DFT results

Crystal & Space group & Theory & net spin moment [μ_B/atom] \\
\hline
cubic NaCs2Sb & #225 & r2SCAN+rVV10 & 0.00 \\
rhombohedral Ti3C2H & #160 & DFT-r2SCAN & 0.00 \\
rhombohedral Fe6ScGe4 & #166 & DFT-r2SCAN & 0.00 \\
orthorhombic Pb3O4 & #55 & DFT-r2SCAN & 0.00 \\
triclinic TiAgF6 & #2 & DFT-r2SCAN & 0.00 \\
Hf2Co17 & R-3m & DFT-r2SCAN & 1.45 \\
orthorhombic Mn2GeO4 & #62 & r2SCAN+U & 0.00 \\
monoclinic Ga2Sr3O6 & #15 & DFT-r2SCAN & 0.00 \\
monoclinic PtCa2Si2 & #12 & DFT-r2SCAN & 0.00 \\
Pd6Tl2B & P4/mmm & DFT-r2SCAN & 0.00 \\
CsSr2Nb3O10 & P4/mmm & DFT-HSE06 & 0.00 \\
orthorhombic Sr2PF & #59 & DFT-r2SCAN & 0.00 \\